Calculated properties

Calculations on hexagonal Zr9Mo4Ni (P6_3/mmc) with r2SCAN meta-GGA yield an average Bader volume of Zr of 18.7 Å³, an average Bader volume of Mo of 22.9 Å³ and an average Bader volume of Ni of 22.6 Å³. With r²SCAN+rVV10, we obtain for triclinic TlTcHBr6 (P1) an average Bader volume of Tl of 31.7 Å³, an average Bader volume of Tc of 13.9 Å³, an average Bader volume of H of 3.5 Å³ and an average Bader volume of Br of 34.3 Å³. With r²SCAN+U, we obtain for triclinic Mn3Nb(PO4)4 (P1) a modulus of rigidity of 35.3 GPa, a Young's modulus of elasticity of 83.7 GPa, a Poisson's ratio ν of 0.18, a mass per unit volume of 3.58 g/cm³, a bulk modulus of elasticity of 43.8 GPa and a Ranganathan–Ostoja-Starzewski anisotropy index of 0.81. Calculations on Nb5V (C2/m) with r2SCAN meta-GGA yield a N(EF) of 1.18 per eV per atom.